the tin germanide SnGe (Pmm2) (-3% [010] uniaxial strain, lateral dimensions fixed) was studied in PBE, where its mean distance to the nearest neighbour equals 2.629 Å, its shortest distance from Sn to its first shell of neighbours equals 2.649 Å and its longest distance from Sn to its first shell of neighbours equals 2.800 Å. Within PBE, a sheet of InSbSe3 is found to have a mean distance to the nearest neighbour of 2.788 Å, a height between the outermost atoms of 6.597 Å, a lattice constant a of 4.046 Å and a mean distance from the In site to its 6 nearest neighbours of 2.829 Å. HfZrN2F2 (P-4m2) (+3% uniaxial strain along [110], other dimensions held) was studied in PBEsol, where its mean distance to the nearest neighbour equals 2.235 Å, its shortest distance from N to its first shell of neighbours equals 2.242 Å and its longest distance from N to its first shell of neighbours equals 2.244 Å. Ga3Al2N2As3 (R3m) (-2.25% [0001] uniaxial strain, lateral dimensions fixed) was studied in PBE, where its mean distance to the nearest neighbour equals 2.178 Å, its shortest distance from Al to its first shell of neighbours equals 2.183 Å and its longest distance from Al to its first shell of neighbours equals 2.413 Å. zirconium titanate (I-4m2) (+2.4% [110] uniaxial strain, lateral dimensions fixed) was studied in PBEsol, where its mean distance to the nearest neighbour equals 1.989 Å, its shortest distance from Ti to its first shell of neighbours equals 1.966 Å and its longest distance from Ti to its first shell of neighbours equals 1.997 Å. Within PBE, Ti3Mo5CN7 (Cm) (+3.6% (010) biaxial strain, out-of-plane dimension fixed) is found to have a mean distance to the nearest neighbour of 2.193 Å, a shortest distance from Ti to its first shell of neighbours of 2.158 Å and a longest distance from Ti to its first shell of neighbours of 2.259 Å. A sheet of hafnium zirconium selenide HfZrSe4 (+2.4% in-plane biaxial strain) was studied in PBEsol, where its mean distance to the nearest neighbour equals 2.682 Å, its height between the outermost atoms equals 3.078 Å, its shortest distance from Se to its first shell of neighbours equals 2.675 Å and its longest distance from Se to its first shell of neighbours equals 2.697 Å. Within PBEsol, Ge2ZrTiO6 (R3m) (+2.4% [0001] uniaxial strain, lateral dimensions fixed) is found to have a mean distance to the nearest neighbour of 1.946 Å, a shortest distance from Zr to its first shell of neighbours of 1.987 Å and a longest distance from Zr to its first shell of neighbours of 2.258 Å. Within PBEsol, alpha-tellurium dioxide (P41212) (under uniaxial strain of -2.4% in the [110] direction) (remark: doubtful) is found to have a mean distance to the nearest neighbour of 1.921 Å and a shortest distance from O to its first shell of neighbours of 1.920 Å. Within PBE, the tin silicide SnSi3 (R3m) (constrained to the GeSi3 lattice) is found to have a mean distance to the nearest neighbour of 2.335 Å and a mean distance from the Sn site to its 4 nearest neighbours of 2.470 Å. A sheet of cobalt bromide (+2.4% uniaxial strain along the shortest lattice vector, other dimensions fixed) was studied in PBEsol, where its mean distance to the nearest neighbour equals 2.531 Å, its height between the outermost atoms equals 2.820 Å, its shortest distance from Co to its first shell of neighbours equals 2.531 Å and its longest distance from Co to its first shell of neighbours equals 2.549 Å. A sheet of tungsten platinum selenide WPt2Se6 was studied in PBEsol, where its mean distance to the nearest neighbour equals 2.505 Å, its height between the outermost atoms equals 3.133 Å, its lattice constant a equals 6.029 Å and its mean distance from the Se site to its 3 nearest neighbours equals 2.549 Å. Within PBEsol, the vanadium ruthenium niobium oxide VRu2NbO8 (Pm) (constrained to the VTa2NbO8 lattice) is found to have a mean distance to the nearest neighbour of 1.918 Å and a mean distance from the Ru site to its 6 nearest neighbours of 2.022 Å. Within PBEsol, the zirconium tungsten carbide ZrW3C4 (R-3m) (constrained to the ZrNb3C4 lattice) is found to have a mean distance to the nearest neighbour of 2.225 Å and a mean distance from the W site to its 6 nearest neighbours of 2.220 Å. the cadmium zinc oxide CdZnO2 (P4mm) (constrained to the CdSnO2 lattice) was studied in r²SCAN+rVV10, where its mean distance to the nearest neighbour equals 2.027 Å and its mean distance from the Zn site to its 4 nearest neighbours equals 1.966 Å. the hafnium nickel phosphide Hf4Ni3P8 (P-4m2) (constrained to the Ti4Ni3P8 lattice) was studied in PBE, where its mean distance to the nearest neighbour equals 2.380 Å and its mean distance from the Hf site to its first shell of neighbours equals 2.694 Å. Within PBE, NiAl2 (Immm) (+3.6% shear strain between [010] and [001]) is found to have a mean distance to the nearest neighbour of 2.540 Å, a shortest distance from Ni to its first shell of neighbours of 2.546 Å and a longest distance from Ni to its first shell of neighbours of 2.730 Å. Within PBEsol, the iron scandium oxide FeScO3 (R32) (constrained to the FeGaO3 lattice) is found to have a mean distance to the nearest neighbour of 1.925 Å and a mean distance from the Sc site to its 6 nearest neighbours of 2.055 Å. Within PBE, the hafnium tantalum carbide Hf5TaC4 (P3m1) (constrained to the Ti5TaC4 lattice) is found to have a mean distance to the nearest neighbour of 2.145 Å and a mean distance from the Hf site to its first shell of neighbours of 2.187 Å. Within PBE, Na4Cd2CS2 (P4/mmm) (constrained to the Na4Mg2CS2 lattice) is found to have a mean distance to the nearest neighbour of 2.613 Å and a mean distance from the Cd site to its 2 nearest neighbours of 2.332 Å. octalithium plumbate (R-3) (constrained to the Li8VO6 lattice) was studied in PBEsol, where its mean distance to the nearest neighbour equals 1.847 Å and its mean distance from the Pb site to its 6 nearest neighbours equals 2.135 Å. A sheet of PbPS3 was studied in PBE, where its mean distance to the nearest neighbour equals 2.243 Å, its height between the outermost atoms equals 3.424 Å, its lattice constant a equals 6.726 Å and its mean distance from the Pb site to its 6 nearest neighbours equals 3.031 Å. A sheet of Ge2SSe (-1% in-plane biaxial strain) was studied in PBEsol, where its mean distance to the nearest neighbour equals 2.442 Å, its height between the outermost atoms equals 2.497 Å and its shortest distance from Ge to its first shell of neighbours equals 2.367 Å. the barium lanthanum bismuth chloride BaLaBiCl8 (C2) (+2% [010] uniaxial strain, lateral dimensions fixed) was studied in PBEsol, where its mean distance to the nearest neighbour equals 2.875 Å, its shortest distance from La to its first shell of neighbours equals 2.847 Å and its longest distance from La to its first shell of neighbours equals 2.915 Å.